First-principles data

diamond-cubic germanium, As–vacancy complex (As_Ge–Vac_Ge), at the measured lattice, charge 0, spin 1/2, about Cs symmetry, nucleus: Ge with 3 Ge at 2.47 to 2.55 Å, 3.52 Å from the atom with the most spin, mean of 2 alike / HSE06 (remark: probably depends on the cell's size; sensitive to the k-mesh; the isotropic part lacks core polarization) / isotropic component of the germanium-73 hyperfine tensor: -34.1 MHz / ⁷³Ge anisotropic hf coupling A_aniso (A∥ = A_iso + 2A_aniso): -1.93 MHz